First-principles data

Calculations on MgB3N3Se [P-1] with r²SCAN yield a mean atomic volume of 14 Å³ per atom.

Calculations on Ca2MgBe6Al3P9 [P63] with r²SCAN yield an E_f of -0.7 eV/atom.